Calculated properties

MnNi6Pt (space group Fm-3m) by PET-OMat-S (machine-learned potential) -> Voigt–Reuss–Hill shear modulus 90.77 GPa, Young's modulus E in the Hill approximation 236.3 GPa, second-order elastic constant C11 269.9 GPa, second-order elastic constant C12 162.9 GPa, second-order elastic constant C44 129.4 GPa, ν_VRH 0.302
AlN2Sc (space group P4/mmm) by r2SCAN -> Voigt–Reuss–Hill shear modulus 183.8 GPa, Young's modulus E in the Hill approximation 436.3 GPa, second-order elastic constant C11 503.9 GPa, second-order elastic constant C12 54.13 GPa, second-order elastic constant C13 140.8 GPa